{"compound": "orthorhombic Al10Nb3Ti3", "space_group": "Cmmm", "system": "substitutional Zr impurity at the Nb site (ZrNb) (next to 12 Al), 1 out of 6", "method": "HSE06", "density of states within about 0.4 eV of the Fermi level [states/eV per atom]": 0.375}
{"compound": "tetragonal Mn2CaBaO5", "space_group": "P4/mmm", "system": "neutral Mn monovacancy (VMn), vs. pure elements, 36 atoms/cell", "method": "r2SCAN", "remark": "not the ground state; doubtful", "formation energy [eV]": 3.8}
{"compound": "rhombohedral IrV2C", "space_group": "R3m", "method": "r2SCAN", "formation energy [eV per atom]": -0.6}
{"compound": "hexagonal CoTiSi", "space_group": "P-62m", "system": "substitutional Cd impurity at the Ti site (CdTi), 1 out of 9", "method": "LDA", "remark": "doubtful: it includes the strain energy of another functional's geometry", "substitution energy [eV]": 3.0}